Calculated properties

Q: What does MEAM (force field) give for NiPd (space group P4mm)?
A: The bulk modulus is 188 GPa.

Q: What does SevenNet-0 (machine-learned potential) give for IrCo3GeSi3 (space group R3)?
A: The bulk modulus is 183 GPa.

Task: estimate the MACE-MPA-0 (machine-learned potential) result for tetragonal Fe$_{4}$Pt$_{5}$Ni$_{7}$ (space group #115).
Answer: bulk modulus 214 GPa

Task: estimate the PET-OMat-S (machine-learned potential) result for GdYBi2 (space group R-3m).
Answer: bulk modulus 51 GPa